First-principles data

PBEsol on HSE06 geometries predicts that the Cl_O–Sc_Zr complex in m-zirconia (q = -1, S = 1/2, 3-fold coordinated O site with a mean Zr–O distance of 2.09 Å, approximate C1 symmetry) has a net spin on all the Cl atoms of 0.01 electrons, a net spin on all the O atoms of 0.30 electrons, a net spin on all the Sc atoms of 0.00 electrons and a net spin on all the Zr atoms of 0.68 electrons.

DD-PBE0 on HSE06 geometries gives the Cl_O–Zn_Ga complex in β-gallium oxide (q = +1, S = 1/2, Ga site (4 O neighbors, d_avg = 1.84 Å) and O site (3 Ga neighbors, d_avg = 1.91 Å), point group ~C1) a net spin on all the Cl atoms of 0.00 electrons, a net spin on all the Ga atoms of -0.02 electrons, a net spin on all the O atoms of 1.02 electrons and a net spin on all the Zn atoms of 0.00 electrons.